Compound	Case	Functional	Remark	Result
an isolated pair of neutral Cu and La atoms	lowest electronic state found, head-on collision, by centre-of-mass energy	scalar-relativistic MP2	not checked against measurements; less sure, as one determinant describes the pair poorly	closest-approach distance at 1 eV 1.936 Å; closest-approach distance at 3 eV 1.790 Å; closest-approach distance at 10 eV 1.574 Å; closest-approach distance at 30 eV 1.351 Å
isolated neutral Ti–As diatomic system	lowest electronic state found, head-on collision, by centre-of-mass energy	scalar-relativistic r2SCAN	not checked against measurements; r2SCAN's free Ti atom has a configuration that isn't the lowest in CCSD(T)	closest-approach distance at 1 eV 1.754 Å; closest-approach distance at 3 eV 1.676 Å; closest-approach distance at 10 eV 1.504 Å; closest-approach distance at 30 eV 1.282 Å; closest-approach distance at 100 eV 1.016 Å
isolated neutral Al–Hf diatomic system	lowest electronic state found, head-on collision, by centre-of-mass energy	scalar-relativistic Hartree-Fock	not checked against measurements; lacks spin-orbit coupling, which matters here	closest-approach distance at 1 eV 2.156 Å; closest-approach distance at 3 eV 1.962 Å; closest-approach distance at 10 eV 1.642 Å; closest-approach distance at 30 eV 1.340 Å; closest-approach distance at 100 eV 1.039 Å
an isolated pair of neutral H and C atoms	lowest electronic state found, head-on collision, by centre-of-mass energy	scalar-relativistic Hartree-Fock	not checked against measurements	closest-approach distance at 1 eV 0.757 Å; closest-approach distance at 3 eV 0.706 Å; closest-approach distance at 10 eV 0.598 Å; closest-approach distance at 30 eV 0.458 Å; closest-approach distance at 100 eV 0.2858 Å; closest-approach distance at 300 eV 0.1498 Å